[DFT (r2SCAN)] H-decorated O vacancy near the interface of amorphous HfO2 on amorphous Al2O3, at a depth of 1.9 Å in amorphous HfO2 from interface 1 (remark: one site in one model; the defect moves or rebonds away from this site; a lower structure may be missing; not checked against measurements): binding energy of H relative to interstitial H at 5.8 Å into the amorphous HfO2, positive for bound, E_F at the a-HfO2 midgap = -1.34 eV